Simulation summary

Calculations on the band of the bend of OH bonded to Si (mixed with the Si-O stretch of OH bonded to Si; motion of the slab's own bonds; the lower in wavenumber of 2 such; 2 modes per cell) at the reacting site before the step O-HfCl3* + Me2NNH2 → O-HfCl2(NHNMe2)* + HCl (earlier: HfCl4 binds at O-H and loses Cl as HCl) on OH-terminated α-cristobalite SiO<sub>2</sub>(101) with 4.9 single Si-OH groups per nm² (1.6 nm² surface cell) with r2SCAN+rVV10 (remark: not checked against measurements; less sure, as it couples to atoms that were held) yield an infrared intensity (per cell, field normal to the surface) of 50 km/mol.

With r2SCAN+rVV10, we obtain for the band of the Si-Cl stretch of Cl bonded to Si (one mode per cell) at the reacting site before the step Cl* + H* → HCl(g) (with both atoms from the first of two neighbouring top atoms that aren't dimerised (SiH-Cl and GeH-H); each site atom also has an outer H) on Si(001)-(2×1) surface terminated with hydrogen except at the reaction site (2.4 nm² surface cell) (remark: not checked against measurements) an infrared intensity (per cell, field normal to the surface) of 24 km/mol.